{"formula": "fluorinated (-111) face of monoclinic-phase HfO2 carrying 18.3 fluorine atoms per square nanometer", "case": "W atom (bonded to 6 F) of intact adsorbed WF6, at a coverage of 0.76/nm²", "xc": "r²SCAN ΔSCF on r²SCAN+rVV10 geometries", "remark": "not checked against measurements; the surface is metastable, as it has a lower form; a bond of the surface opens; less sure, as electrons probably drifted into a level that the hole pulls down; less sure for a transition metal in a compound", "tungsten 4f7/2 core-electron binding energy shift (ΔCEBE) from W bonded to 6 F in gaseous WF6 [eV]": -0.11, "final-state term of ΔBE(W 4f7/2) vs. gas-phase WF6 (reference W bonded to 6 F) [eV]": -1.16}
{"formula": "α-cristobalite SiO2(101) with 4.9 single silanols per nm²", "case": "W atom (in CH3Cl3W; bonded to C and 3 Cl, and to O of the surface) of the adsorbed product of the step O-WCl4* + AlMe3 → O-WMeCl3* + AlMe2Cl (earlier: WCl5 binds at O-H and loses Cl as HCl), coverage 0.61 per nm²", "xc": "r²SCAN ΔSCF on r²SCAN+rVV10 geometries", "remark": "not checked against measurements; the product may have lower forms; about the mean of a spin-split line; less sure for a transition metal in a compound", "tungsten 4f7/2 core-electron binding energy shift (ΔCEBE) from W bonded to 6 F in gaseous WF6 [eV]": -5.33, "W 4f7/2 XPS shift due to initial-state effects, relative to W with 6 bonded F neighbors in WF6 vapor [eV]": -3.52, "final-state term of ΔBE(W 4f7/2) vs. gas-phase WF6 (reference W bonded to 6 F) [eV]": -1.81}
{"formula": "bare (0001) surface of α-Al2O3", "case": "W atom (in Cl2OW; bonded to O and 2 Cl, and to 2 O of the surface) of reacted WOCl4 (split into Cl2OW (on Al and O) and 2 × Cl (on Al)), at a coverage of 0.73/nm²", "xc": "r²SCAN ΔSCF on r²SCAN+rVV10 geometries", "remark": "not checked against measurements; other products may be lower; less sure, as electrons probably drifted into a level that the hole pulls down; less sure for a transition metal in a compound", "W 4f7/2 CLS (ref. W bonded to O and 4 Cl in WOCl4 gas) [eV]": -2.14, "ΔBE_final(W 4f7/2) vs. W bonded to O and 4 Cl in gas-phase WOCl4 [eV]": -0.97}
{"formula": "adsorbate-free W (110) facet", "case": "surface W atom (bonded to 10 W, and to 2 C and Ru of the adsorbate; 0.1 Å above the adsorbate-free surface's top heavy atom) beside intact adsorbed Ru(EtCp)2, at a coverage of 0.88/nm²", "xc": "RPBE ΔSCF on r²SCAN+rVV10 geometries", "remark": "its lab check passed, but had no case like this; partly dissociated, with a bond stretched by over 18%", "W 4f7/2 relative binding energy (substrate line set to zero) [eV]": 0.15}